{"compound": "gallium aluminum nitride GaAl53N54", "space_group": "No. 146", "method": "DFT-HSE06", "theoretical band gap with SOC [eV]": 5.54}
{"compound": "Ag16InGa7B8Se32", "space_group": "No. 82", "method": "DFT-HSE06", "theoretical band gap with SOC [eV]": 1.83, "calculated density [g/cm^3]": 5.76, "formation energy with respect to competing phases [meV atom⁻¹]": 23}
{"compound": "Sr4Mg3BeCo4(PO4)8", "space_group": "No. 1", "method": "r2SCAN+U", "theoretical band gap with SOC [eV]": 3.30}
{"compound": "K16SnSi7Se8S16", "space_group": "Cm", "method": "DFT-HSE06", "theoretical band gap with SOC [eV]": 3.29}
{"compound": "barium strontium niobium oxide BaSr5Nb36O96", "space_group": "No. 5", "method": "DFT-HSE06", "theoretical band gap with SOC [eV]": 3.37}
{"compound": "cadmium zinc titanium nitride CdZn7Ti8N16", "space_group": "No. 1", "method": "r2SCANh", "theoretical band gap with SOC [eV]": 3.37, "calculated density [g/cm^3]": 5.03, "formation energy with respect to competing phases [meV atom⁻¹]": 21}
{"compound": "Ba16Zr12Ti3SiO48", "space_group": "I4mm", "method": "r2SCANh", "theoretical band gap with SOC [eV]": 3.90, "calculated density [g/cm^3]": 6.23, "formation energy with respect to competing phases [meV atom⁻¹]": 37}
{"compound": "Ga8Si7CO28", "space_group": "No. 1", "method": "DFT-HSE06", "theoretical band gap with SOC [eV]": 5.65}
{"compound": "Ti12Sn3O28(CO4)", "space_group": "No. 5", "method": "r2SCANh", "theoretical band gap with SOC [eV]": 3.80, "calculated density [g/cm^3]": 4.87, "formation energy with respect to competing phases [meV atom⁻¹]": 112}
{"compound": "PrLu8Y7O16(O2)8", "space_group": "No. 8", "method": "DFT-HSE06", "remark": "4f levels left out", "theoretical band gap with SOC [eV]": 5.69}
{"compound": "CdCo7B16O32", "space_group": "No. 5", "method": "r2SCAN+U", "theoretical band gap with SOC [eV]": 3.20}
{"compound": "Ca7CdGe16O40", "space_group": "No. 8", "method": "r2SCANh", "theoretical band gap with SOC [eV]": 4.64, "calculated density [g/cm^3]": 5.30, "formation energy with respect to competing phases [meV atom⁻¹]": 1}
{"compound": "Bi15Mg32TaO72", "space_group": "P3", "method": "DFT-HSE06", "theoretical band gap with SOC [eV]": 2.95}
{"compound": "TiBe16Si15As32", "space_group": "No. 82", "method": "HSEsol", "theoretical band gap with SOC [eV]": 1.43, "calculated density [g/cm^3]": 4.19, "formation energy with respect to competing phases [meV atom⁻¹]": 28}
{"compound": "Cs12Hg11CdSb12Se36", "space_group": "No. 8", "method": "HSEsol", "theoretical band gap with SOC [eV]": 1.52, "calculated density [g/cm^3]": 5.97, "formation energy with respect to competing phases [meV atom⁻¹]": 34}
{"compound": "Ti12Sn3GeO32", "space_group": "No. 5", "method": "r2SCANh", "theoretical band gap with SOC [eV]": 3.69, "calculated density [g/cm^3]": 5.06, "formation energy with respect to competing phases [meV atom⁻¹]": 29}
{"compound": "PbMg8Hg7Zn16S32", "space_group": "No. 111", "method": "r2SCANh", "theoretical band gap with SOC [eV]": 1.88, "calculated density [g/cm^3]": 4.58, "formation energy with respect to competing phases [meV atom⁻¹]": 46}
{"compound": "Ba8Sr8Ti15GeO48", "space_group": "No. 44", "method": "r2SCANh", "theoretical band gap with SOC [eV]": 3.13, "calculated density [g/cm^3]": 5.68, "formation energy with respect to competing phases [meV atom⁻¹]": 17}
{"compound": "PbMg8Hg16Cd7S32", "space_group": "No. 121", "method": "HSEsol", "theoretical band gap with SOC [eV]": 1.18, "calculated density [g/cm^3]": 5.76, "formation energy with respect to competing phases [meV atom⁻¹]": 31}
{"compound": "Y4Bi8Ta3PO28", "space_group": "No. 10", "method": "r2SCANh", "theoretical band gap with SOC [eV]": 2.36, "calculated density [g/cm^3]": 8.45, "formation energy with respect to competing phases [meV atom⁻¹]": 134}
{"compound": "Ga15AlTe8Se32", "space_group": "No. 82", "method": "HSEsol", "theoretical band gap with SOC [eV]": 2.21, "calculated density [g/cm^3]": 5.33, "formation energy with respect to competing phases [meV atom⁻¹]": 1}
{"compound": "La8Ti8Sb7PO48", "space_group": "No. 149", "method": "HSEsol", "theoretical band gap with SOC [eV]": 4.60, "calculated density [g/cm^3]": 5.57, "formation energy with respect to competing phases [meV atom⁻¹]": 45}
{"compound": "thallium copper niobium telluride TlCu11Nb4Te16", "space_group": "No. 121", "method": "HSEsol", "theoretical band gap with SOC [eV]": 1.05, "calculated density [g/cm^3]": 6.18, "formation energy with respect to competing phases [meV atom⁻¹]": 60}
{"compound": "calcium magnesium zinc selenide CaMg11Zn12Se24", "space_group": "No. 6", "method": "HSEsol", "theoretical band gap with SOC [eV]": 2.74, "calculated density [g/cm^3]": 4.24, "formation energy with respect to competing phases [meV atom⁻¹]": 45}
{"compound": "Si16SeS31", "space_group": "No. 5", "method": "B3LYP", "theoretical band gap with SOC [eV]": 4.62, "calculated density [g/cm^3]": 2.18, "formation energy with respect to competing phases [meV atom⁻¹]": 72}
{"compound": "TaSb7F40", "space_group": "P-1", "method": "DFT-HSE06", "theoretical band gap with SOC [eV]": 5.94}
{"compound": "Zn15PbGe16As8P24", "space_group": "No. 1", "method": "r2SCANh", "theoretical band gap with SOC [eV]": 1.04, "calculated density [g/cm^3]": 4.61, "formation energy with respect to competing phases [meV atom⁻¹]": 36}
{"compound": "Sr24Ge7SiO40", "space_group": "No. 44", "method": "r2SCANh", "theoretical band gap with SOC [eV]": 4.46, "calculated density [g/cm^3]": 5.17, "formation energy with respect to competing phases [meV atom⁻¹]": 23}
{"compound": "TlSb15Br48", "space_group": "No. 8", "method": "HSE06+D3", "theoretical band gap with SOC [eV]": 2.89, "calculated density [g/cm^3]": 4.70, "formation energy with respect to competing phases [meV atom⁻¹]": 15}
{"compound": "strontium lead vanadium oxide Sr11PbV24O72", "space_group": "No. 6", "method": "DFT-HSE06", "theoretical band gap with SOC [eV]": 3.75}
{"compound": "silver gold tantalum oxide Ag3AuTa12O32", "space_group": "No. 16", "method": "DFT-HSE06", "theoretical band gap with SOC [eV]": 3.02, "calculated density [g/cm^3]": 10.01, "formation energy with respect to competing phases [meV atom⁻¹]": 52}
{"compound": "calcium lead hafnium oxide Ca7PbHf12O32", "space_group": "No. 8", "method": "DFT-HSE06", "theoretical band gap with SOC [eV]": 4.80}